* amorphous SiO₂ surface bearing 4.1 OH groups per nm², pyridine adsorbed, 1.45 nm² cell, gas at 10 Pa: transition-state theory on rev-vdW-DF2//r2SCAN+rVV10 (remark: not checked against measurements; one patch of a glass that a learned potential made; the slab has a lower form) log10(θ) at adsorption-desorption equilibrium for the intact molecule, 250 °C, reactions ignored -2.1
* bare Ru(0001), (1-ethyl-1,4-cyclohexadiene)(ethylbenzene)ruthenium adsorbed on a full inhibitor layer of aniline (bound by aniline → C6H6N* + ½ H2; 1.9 per nm²), 1.57 nm² cell, gas at 10 Pa: transition-state theory on rev-vdW-DF2//r2SCAN+rVV10 (remark: not checked against measurements; with estimated vibrations) log10(θ) at adsorption-desorption equilibrium for the intact molecule, 250 °C, reactions ignored -7.0
* amorphous Al₂O₃ surface bearing 7.2 OH groups per nm², MoO2Cl2 adsorbed on a full inhibitor layer of pyridine (bound by pyridine → pyridine*; 0.9 per nm²), 1.11 nm² cell, gas at 10 Pa: transition-state theory on optB88-vdW//r2SCAN+rVV10 (remark: not checked against measurements; one patch of a glass that a learned potential made; the slab has a lower form; with estimated vibrations) log10(θ) at adsorption-desorption equilibrium for the intact molecule, 400 °C, reactions ignored -1.3
* amorphous Si3N4 with 4.3 NH2 and 4.3 NH per nm², tricarbonyl(trimethylenemethane)ruthenium adsorbed on a full inhibitor layer of CF3COOH (bound by CF3COOH + NH2* → C2O2F3* + NH3; 3.4 per nm²), less one molecule per cell,, 1.16 nm² cell, gas at 10 Pa: transition-state theory on rev-vdW-DF2//r2SCAN+rVV10 (remark: not checked against measurements; one patch of a glass that a learned potential made; the slab has a lower form; with estimated vibrations) log10(θ) at adsorption-desorption equilibrium for the intact molecule, 250 °C, reactions ignored -8.7